Q: What does r2SCAN give for Sm2RhSi (space group Amm2)?
A: The average energy of a set of vacancies is 1.89 eV.

Task: estimate the r2SCAN result for intermetallic Ti3W2NiCu3 (space group I4mm) (remark: the magnetic order is undecided).
Answer: maximum local magnetic moment 0.35 μ_B, saturation magnetisation μ_0M_s 0.05 T, magnitude of the spin polarisation P at the Fermi energy 1 % and energy by which FM order is favored over the best competing order 0.0 meV per magnetic atom

Task: estimate the r2SCAN result for Sr7LaFeNb15O48 (space group P1).
Answer: volume per atom 13.1 Å3/atom

Q: What does derived from HSE06, and from the study of doping limits (r²SCAN+rVV10, against HSE06's band edges) give for CdGaPS (space group R3m)?
A: The separation of the n-type and p-type Fermi-level pinning energies is 1.78 eV.

Task: estimate the HSE06 result for SrEuCu4O8 (strontium europium copper oxide) (space group I-4m2).
Answer: calculated Eg 0.00 eV

Q: What does HSE06 give for LiLa2BiO6 (lithium lanthanum bismuth oxide) (space group P21/c)?
A: The calculated Eg is 4.10 eV.

Task: estimate the r²SCAN+rVV10 result for Cs2InBTe5 (space group Cc).
Answer: ΔEf -0.58 eV/atom

Task: estimate the r²SCAN+rVV10 result for CaLaTe2 (calcium lanthanum telluride) (space group P4/mmm).
Answer: bulk elastic modulus 52 GPa

Q: What does r²SCAN+rVV10 give for Ba2TaAs3 (space group Pnma)?
A: The crystal density is 6.00 g/cm^3, the energy relative to competing phases is 12 meV atom⁻¹ and the cohesive energy is 4.76 eV/atom.

Task: estimate the r2SCAN result for Mo13As2 (molybdenum arsenide) (space group I4/mmm).
Answer: calculated Eg 0.00 eV

Q: What does r2SCAN give for the intermetallic TiFeOs2Al2(11-20) surface (space group P-3m1)?
A: The specific surface energy is 2.49 J m⁻².

Q: What does r2SCAN give for the intermetallic La3NiBi(201) surface (space group Pnma)?
A: The specific surface energy is 0.78 J m⁻².

Q: What does r2SCAN give for intermetallic Ac2Pd5Au (space group P4/mmm)?
A: The ΔEf is -0.73 eV/atom.

Task: estimate the r2SCAN result for LaWN2 (lanthanum tungsten nitride) (space group Pnma).
Answer: net magnetization 0.00 μB per atom

Task: estimate the r²SCAN+rVV10 result for cesium tetrabromothallate(III) (space group P21/c).
Answer: shear modulus μ 4 GPa and Young modulus 11 GPa

Q: What does r2SCAN give for the NdOsGeSi2(100) surface (space group I4mm)?
A: The specific surface energy is 1.41 J m⁻².

Q: What does r2SCAN give for Zr12Au4C9Bi6 (space group P-31m)?
A: The net magnetization is 0.00 μB per atom.

Task: estimate the rev-vdW-DF2 result for PbBiCuO2S (space group P4/nmm).
Answer: net magnetization 0.00 μB per atom

Q: What does r2SCAN give for ordered Na0.875Li0.125 (space group P4/nmm)?
A: The ΔEf is 0.01 eV/atom.

Q: What does r2SCAN give for intermetallic YPd2Al3 (space group P6/mmm)?
A: The ΔEf is -0.90 eV/atom.

Q: What does r2SCAN give for Cu2Zn7Se8 (copper zinc selenide) (space group Imm2)?
A: The volume per atom is 21.9 Å3/atom.

Task: estimate the r²SCAN+U result for Ni3Mn3V4O16 (space group R32).
Answer: ΔEf -2.08 eV/atom

Task: estimate the r2SCAN result for the (011) surface of Ag2HgGeS4 (space group Pc).
Answer: specific surface energy 0.23 J m⁻²

Task: estimate the r2SCAN result for the (110) surface of chalcopyrite AgGaSe2 (space group I-42d).
Answer: E_vac − E_VBM 5.93 eV